r2SCAN ΔSCF on r2SCAN+rVV10 geometries predicts that a surface W atom (bonded to 10 W, and to S of the adsorbate; level with the adsorbate-free surface's top heavy atom; one of 2 alike) beside reacted BuSH (split into C4H9S (on W) and H (on W)) on bare W(110) surface (coverage 0.88 per nm²) (remark: its lab check passed, but had no case like this; other products may be lower) has a core-level W 4f7/2 binding energy (from the Fermi level, calibrated to one measured line) of 31.19 eV, a core-level W 4f7/2 binding-energy shift (relative to the substrate's own line) of -0.20 eV, an initial-state part of the W 4f7/2 shift (relative to the substrate's own line) of -0.04 eV and a final-state (screening) part of the W 4f7/2 shift (relative to the substrate's own line) of -0.16 eV.